DFT results

crystal & case & functional & remark & free-surface segregation energy from a substitutional site in bulk CoAl (negative if bound) (solute on the CoAl fracture surface) [eV] \\
\hline
substitutional Cl on Co sites at the CoAl(110)/3C-SiC(111) interface (Si-terminated SiC) & area per solute 0.90 nm², supercell with 8:11 surface cells, rotation angle 12.4°, in-plane strains in SiC of 3.1% and -3.3% & r²SCAN & not checked against measurements; an idealized interface, with no sites tried inside the SiC; may not be fully relaxed; the host has moments that may be an artifact; the interface was relaxed in a higher electronic state & -6.36 \\